Simulation summary

| Compound | Symmetry | Functional | Result |
|---|---|---|---|
| Cs3GdSb2O6 | P-3m1, No. 164 | r2SCAN | magnetization 0.30 T |
| Ta4NbRu | Cmmm | r2SCAN | D(EF) with spin-orbit interaction 0.69 per eV per atom; cohesion energy calculated with SO coupling 7.33 eV atom⁻¹ |